r2SCAN meta-GGA run on Ba2C3 (C2/m) finished: cell volume per atom = 20.7 A^3/atom
r²SCAN+rVV10 run on monoclinic TaGaCs2Se4S (P21, #4) finished: cell volume per atom = 31.2 A^3/atom